{"compound": "gaseous CrO2H2", "system": "name: dihydridodioxochromium", "method": "binary-encounter-Bethe (BEB) theory on G0W0 levels//ωB97X-D3(BJ)", "remark": "not checked against measurements", "peak total electron-impact ionisation cross-section [Å²]": 7.13, "peak position of the electron-impact ionization cross section [eV]": 96}
{"compound": "intermediate along the aqueous pathway breaking the Si–N bond of the Si3N4 model cluster Si(OH)3-NHSi(OH)3 with anionic H2PO4⁻", "system": "3 further explicit waters, etchant at 1 mol/L, associative path; at this point: adduct", "method": "B3LYP-D4/C-PCM", "r(Si–N_leaving) [Å]": 2.046}
{"compound": "clean β-Ga2O3(010) surface", "system": "surface Ga atom (bonded to 3 O, and to C of the adsorbate; 0.3 Å above the adsorbate-free surface's top heavy atom) beside reacted AlMe2(OiPr) (split into C4H10AlO (on Ga and O) and CH3 (on Ga)), surface concentration Γ = 0.73 nm⁻²", "method": "HSE06 ΔSCF on r2SCAN+rVV10 geometries", "remark": "its lab check passed, but had no case like this; the surface is metastable, as it has a lower form; its calibration, in a metal, may not carry over; other products may be lower", "Ga 2p3/2 binding energy (referenced to the vacuum level of the adsorbate-free surface, calibrated to one measured line) [eV]": 1123.15}
{"compound": "gaseous La(NH2)(NEtMe)2", "system": "name: amidobis(ethylmethylamido)lanthanum", "method": "B2GP-PLYP-D3(BJ)//ωB97X-D3(BJ)", "remark": "not checked against measurements", "vertical IP [eV]": 7.15, "adiabatic ionization potential [eV]": 6.48, "vertical first electron affinity [eV]": 0.18, "AEA [eV]": 0.31, "VDE (anion) [eV]": 0.45}
{"compound": "ZrN(001)/Pca2_1-Hf0.5Zr0.5O2(001)/ZrN(001) capacitor under short-circuit boundary conditions", "system": "8 cation planes thick, ordered alloy, rock-salt ZrN strained to fit the film, abrupt single-domain model, polarization counted from cubic fluorite, polarized from bottom to top, with one O moved from the film's outermost layer into the electrode at the bottom interface, one per 53 Å², neutral cell, planes counted from the interface that the polarization points away from", "method": "r2SCAN+rVV10", "remark": "not checked against measurements; the defect may be spread over several sites", "layer-resolved out-of-plane cation–anion polar shift (cation layer 2) [Å]": 0.37, "layer-resolved out-of-plane cation–anion polar shift (cation layer 3) [Å]": 0.30, "layer-resolved out-of-plane cation–anion polar shift (cation layer 4) [Å]": 0.30, "layer-resolved out-of-plane cation–anion polar shift (cation layer 5) [Å]": 0.31, "layer-resolved out-of-plane cation–anion polar shift (cation layer 6) [Å]": 0.30, "layer-resolved out-of-plane cation–anion polar shift (cation layer 7) [Å]": 0.30}
{"compound": "amorphous GaZnO_x (Ga/Zn = 1/2)", "system": "O atom (bonded to 2 Ga and 1 Zn; 3.58 Å from the defect) at an O vacancy holding one H (charge +1; as H on metal; the missing O was bonded to 1 Ga and 2 Zn; nearest metals Ga at 1.7 Å, Zn at 1.9 Å, Zn at 3.3 Å, Zn at 3.3 Å and Ga at 3.3 Å)", "method": "r2SCAN", "remark": "such values missed their lab check; a learned potential made the glass", "C_Q (e²qQ/h) of ¹⁷O [MHz]": 4.79, "electric-field-gradient (EFG) asymmetry η": 0.80}
{"compound": "amorphous In-Ga-Zn-O (In:Ga:Zn = 4:1:1)", "system": "O atom (bonded to 4 In; 3.70 Å from the defect) at interstitial H (charge +1; as a hydroxyl; nearest metals In at 2.6 Å, In at 2.7 Å, In at 2.7 Å, In at 3.0 Å and In at 3.1 Å)", "method": "LAK on r2SCAN geometries", "remark": "such values missed their lab check; a learned potential made the glass", "C_Q (e²qQ/h) of ¹⁷O [MHz]": -3.17}
{"compound": "reaction Ni(tmeda)Cl2* + Si* → Ni(tmeda)Cl* + SiCl* on Ni/Si-terminated NiSi(010) (axes b < a < c)", "system": "tmeda: tetramethylethylenediamine", "method": "harmonic transition-state theory on r2SCAN+rVV10//rev-vdW-DF2", "remark": "the same calculation in rev-vdW-DF2 missed its lab check on barriers; a lower minimum lies just before the saddle; only an estimate, as no saddle converged; further bonds break past the saddle", "log10 of the forward rate coefficient in s⁻¹ per surface site at 200 °C, for unit coverages of the reactants": 12.2, "log10 of the forward rate coefficient in s⁻¹ per surface site at 300 °C, for unit coverages of the reactants": 12.3, "log10 of the forward rate coefficient in s⁻¹ per surface site at 400 °C, for unit coverages of the reactants": 12.4}
{"compound": "Zn-Ge co-doped wurtzite AlN with 25% Zn and 25% Ge on the cation sites", "system": "fully relaxed, one Al24Zn12Ge12N48 SQS, uniform switching through the layered hexagonal (P6_3/mmc) structure", "method": "r2SCAN+rVV10", "remark": "this method missed its lab check; real films switch at far lower fields", "homogeneous-switching coercive field from the path's steepest slope, forward [MV/cm]": 42.3, "intrinsic coercive field from max. dE/dP along the path, backward switching [MV/cm]": 39.7}
{"compound": "diffusion of the pair of substitutional B and a vacancy on Si sites along the (114)[1-10] symmetric tilt grain boundary in C11b MoSi2", "method": "r2SCAN", "remark": "not checked against measurements", "point-defect segregation energy from bulk MoSi2 (negative if exothermic) [eV]": -3.44}
{"compound": "gas-phase ligand-exchange reaction Ni(CH2CHCH2)2 + Ga(CH3)3 → Ni(CH2CHCH2)(CH3) + Ga(CH2CHCH2)(CH3)2", "method": "collision-limit rate theory on PW6B95-D3(BJ)//ωB97X-D3(BJ)", "remark": "not checked against measurements; no saddle was found, and the real rate may be far lower", "log10 of an upper limit on the rate constant (cm³ molecule⁻¹ s⁻¹) at 100 °C in the high-pressure limit": -28.0, "log10 of an upper limit on the rate constant (cm³ molecule⁻¹ s⁻¹) at 200 °C in the high-pressure limit": -23.6, "log10 of an upper limit on the rate constant (cm³ molecule⁻¹ s⁻¹) at 300 °C in the high-pressure limit": -20.7, "log10 of an upper limit on the rate constant (cm³ molecule⁻¹ s⁻¹) at 400 °C in the high-pressure limit": -18.7}
{"compound": "gaseous La(C12H19)3 (C12H19 has SMILES Cc1c(C)c(C)[c-](C(C)C)c1C)", "system": "from the crystal with space group C2/c, 4 formula units per primitive cell", "method": "rev-vdW-DF2", "μ [D]": 0.33, "mean distance between bonded lanthanum and carbon atoms [Å]": 2.921}
{"compound": "a C vacancy near the interface of SiO2 on the polar faces of 4H-SiC (model 3)", "system": "3.8 Å into the 4H-SiC from interface 1, the Si face, (0001), of 4H-SiC against SiO2, at a site bonded to 4 Si", "method": "HSE06", "remark": "one site in one model; this method missed its lab check", "defect effective U parameter centered on charge state +1 [eV]": 0.15, "defect effective U parameter centered on charge state 0 [eV]": 1.27, "defect effective U parameter centered on charge state -1 [eV]": 0.05}
{"compound": "an intermediate of the gas-phase ligand exchange Co(Me-amd)2 + Zn(C2H5)2 → Co(Me-amd)(C2H5) + Zn(Me-amd)(C2H5)", "system": "quartet, with both the old and the new bonds; Me-amd: N,N'-dimethylacetamidinate", "method": "ωB97X-D3(BJ)", "distance between the Zn and N atoms that become bonded in the reaction [Å]": 2.04, "Zn–N Mayer BO (bond made in the reaction)": 0.55}
{"compound": "monoclinic zirconia", "space_group": "P2_1/c, no. 14", "system": "pair made of a germanium-for-zirconium substitution and a titanium-for-zirconium substitution, charge +1, spin 1/2, about C1 symmetry, nucleus: O with 1 Ge at 1.88 Å, 2 Zr at 2.26 to 2.77 Å and 1 Ti at 2.44 Å, 2.3 Å from the atom with the most spin", "method": "DD-PBE0 on HSE06 geometries", "remark": "a lower, rearranged state exists", "isotropic ¹⁷O hyperfine constant A_iso [MHz]": -48.4, "¹⁷O dipolar hyperfine coupling T (A∥ = a_iso + 2T) [MHz]": -41.0, "quadrupolar coupling constant χ of oxygen-17 [MHz]": 5.60, "atomic spin population (Voronoi partitioning) [electrons]": 0.253}
{"compound": "substitutional Co on Ti sites at the (113) twin boundary in C54 TiSi2", "system": "1.4 solute atoms per nm², axes named a < b < c", "method": "LAK + Landauer transport", "remark": "the same calculation in r2SCAN missed its lab check on pure metals' clean boundaries; may not be converged", "solute contribution to the specific grain boundary resistance [fΩ m²]": 0.18, "ASR (area-specific resistance) [fΩ m²]": 1.84, "electron reflection coefficient R (mean) [%]": 52.6, "G/A (Landauer) [×10¹⁵ S/m²]": 0.2863}
{"compound": "SiMe3Cl adsorbed on bare Cu(110)", "system": "coverage 0.93 per nm², intact", "method": "vdW-DF2", "remark": "the same calculation in r2SCAN+rVV10 missed its lab check", "E_ad (negative values indicate attraction to the surface) [eV]": -0.44}
{"compound": "the reaction Al(CH3CH(CH2)CH3)I* → AlI* + CH3CH(CH2)CH3* on Al/Cu-terminated η2-CuAl(001) (axes b < c < a)", "method": "optB88-vdW//rev-vdW-DF2", "remark": "the same calculation in rev-vdW-DF2 missed its lab check", "activation energy from the adsorbed reactant [eV]": 0.61}
{"compound": "Ga7AlAs8", "space_group": "F-43m, no. 216", "system": "erbium-for-gallium substitution, ordered alloy, 24g, 4 As first neighbours averaging 2.46 Å, elemental-reservoir limit with zero chemical potential offsets", "method": "rev-vdW-DF2 with HSE06 band edges", "remark": "the guest's 4f shell is frozen; not checked against measurements", "defect formation energy with E_F halfway between the VBM and CBM [eV]": -0.07, "most stable charge state with the Fermi level at midgap [e]": 0.00}
{"compound": "HfZrO4", "space_group": "Pc", "system": "La on Zr's site next to Y on Hf's site, polar orthorhombic phase, Hf and Zr in alternate (001) planes, charge -1, spin 1/2, about C1 symmetry, nucleus: Hf with 7 O at 2.02 to 2.27 Å, 4.01 Å from the atom with the most spin", "method": "DD-PBE0 on HSE06 geometries", "remark": "this charge is never the stable one; the isotropic part lacks core polarization", "¹⁷⁷Hf isotropic hyperfine parameter a_iso [MHz]": 12.3, "¹⁷⁷Hf anisotropic hyperfine parameter b (A∥ = a + 2b) [MHz]": 4.92}
{"compound": "fluorinated monoclinic HfO2(-111), with 18.3 F per nm²", "system": "surface F atom (bonded to Hf; 0.5 Å below the adsorbate-free surface's top heavy atom) beside intact adsorbed PH3, coverage 0.76 per nm²", "method": "r2SCAN ΔSCF on r2SCAN+rVV10 geometries", "remark": "its lab check passed, but had no case like this; the surface is metastable, as it has a lower form; a bond of the surface opens", "F 1s binding energy (referenced to the vacuum level of the adsorbate-free surface, calibrated to one measured line) [eV]": 691.19}
{"compound": "F-adsorbed Ag(111) (θ = 4.6 F/nm², initially adsorbate-free surface)", "system": "reaction F(g) → F(surface), 0.86 nm² surface cell", "method": "r2SCAN+rVV10", "remark": "this method missed its lab check", "mean ΔE_rxn from zero up to this coverage [eV]": -3.74}
{"compound": "Ni2Al3", "space_group": "P-3m1", "system": "P migration by the interstitial mechanism, at rest P takes a site of Al and pushes that atom out, at the highest saddle for diffusion in three dimensions, P next to 4 Ni and 5 Al, host Al/Ni displaced off the lattice sites", "method": "r2SCAN", "Bader charge on P [e]": -1.06, "Bader atomic volume of phosphorus [Å³]": 19.0}
{"compound": "amorphous In-Ga oxide (In:Ga = 1:2)", "system": "O atom (bonded to 3 In and 1 Ga; 3.05 Å from the defect) at an O vacancy holding one H (charge -1; as H on metal; the missing O was bonded to 2 In and 1 Ga; nearest metals In at 1.9 Å, In at 1.9 Å, Ga at 1.9 Å, In at 3.3 Å and Ga at 3.5 Å)", "method": "r2SCAN", "remark": "not checked against measurements; a learned potential made the glass; metals trap two of the electrons, and in HSE06 such forms are almost never as stable as charge +1; without the cell's charged background, about 0.2 eV higher per unit of positive charge; with the core hole its sign may differ", "initial-state O 1s binding energy relative to the average for oxygen in the defect-free film [eV]": 0.27, "O 1s BE shift (initial state only, same atom, defective minus pristine) [eV]": 0.05}
{"compound": "the gas-phase protolysis Zr(OH)3Cl + H2O → Zr(OH)4 + HCl", "method": "r2SCAN-D4//ωB97X-D3(BJ)", "remark": "the same calculation in ωB97M-V missed its lab check on activation energies; the saddle lies below the separated products", "activation enthalpy ΔH‡ at 298 K for the singlet pathway from isolated reactants [kJ mol⁻¹]": 8.8}
{"compound": "HfN", "space_group": "Fm-3m", "system": "In migration by the vacancy mechanism, on N's site, paired with a vacancy of N", "method": "r2SCAN", "remark": "not checked against measurements", "solute–vacancy binding energy (positive = attractive) [eV]": 0.32}
{"compound": "hydroxylated alpha-Al2O3 (0001) carrying 15.3 × 10¹⁴ bridging OH/cm²", "system": "band of the bend of OH bonded to two Al (the 3rd highest in wavenumber of 4 such; 2 modes per cell) at the reacting site before the step Ru(chd)(CO)3 → Ru(chd)(CO)2* + CO (chd = 1,3-cyclohexadiene), cell area 1.4 nm²", "method": "rev-vdW-DF2", "remark": "not checked against measurements; less sure, as it couples to atoms that were held", "out-of-plane IR intensity per cell [km/mol]": 3.8}
{"compound": "gaseous Fe(C4H6)(CO)", "system": "name: (butadiene)(carbonyl)iron", "method": "binary-encounter-Bethe (BEB) theory on G0W0 levels//ωB97X-D3(BJ)", "remark": "not checked against measurements; spin-contaminated", "peak total electron-impact ionisation cross-section [Å²]": 18.1, "peak position of the electron-impact ionization cross section [eV]": 82}
{"compound": "adsorbate-free W (110) facet", "system": "surface W atom (bonded to 10 W, and to 2 C and Ru of the adsorbate; level with the adsorbate-free surface's top heavy atom; one of 2 alike) beside intact adsorbed (benzene)(1,3-cyclohexadiene)ruthenium, surface concentration Γ = 0.88 nm⁻²", "method": "r2SCAN+rVV10", "remark": "partly dissociated, with a bond stretched by over 18%", "shortest W-W bond distance [Å]": 2.69, "d_max(W–W) [Å]": 3.21, "shortest W(surface)–C(adsorbate) bond length [Å]": 2.32, "max. W-C bond length (substrate-adsorbate) [Å]": 2.48, "W(surface)-Ru(adsorbate) bond distance [Å]": 2.86}
{"compound": "Mo(110)/a-SiO2/Mo(110) MIM structure with 1.8 added oxygen atoms per nm²", "system": "O atom (bonded to 1 Si at 1.57 Å and 1 Mg at 1.84 Å with an angle of 123°; bonded to the added Mg; 4.6 Å into the amorphous SiO2 from the electrode's outer plane) at Mg on Si's site (3.2 Å into the amorphous SiO2 from the electrode's outer plane) in a stack", "method": "r2SCAN ΔSCF", "remark": "atoms' shifts narrowly missed their lab check; one small model of the interface; the stack has a lower, rebuilt form; includes a wider rearrangement of the stack; the oxide's binding energies are probably too high", "O 1s CEBE (zero at E_F, scale calibrated to one measured line) [eV]": 530.57}
{"compound": "the gas-phase protolysis W(NH2)2F4 + NH3 → W(NH2)3F3 + HF", "method": "r2SCAN-D4//ωB97X-D3(BJ)", "remark": "the same calculation in ωB97M-V missed its lab check on activation energies", "activation enthalpy ΔH‡ at 298 K for the singlet pathway from isolated reactants [kJ mol⁻¹]": 66.3}
{"compound": "otherwise H-covered Ge(001)-2×1", "system": "reaction AsH2* + H* → AsH* + H2(g) (elimination from an adsorbed fragment; the group's H leaves with the other site's H) at the two atoms of one dimer (Ge-AsH2 and Ge-H), 2.56 nm² cell", "method": "HSE06-D3(BJ)//r2SCAN+rVV10", "remark": "not checked against measurements; the path's product lies well above the lowest", "reaction energy to the separated products [eV]": 1.79, "surface reaction energy excluding product desorption [eV]": 1.74, "energy of desorption of the gaseous product [eV]": 0.05}